* NbSe$_{3}$ (#11): r2SCAN+rVV10 L* value 65, CIELAB a* 9, CIELAB b* -1, CIELAB chroma 9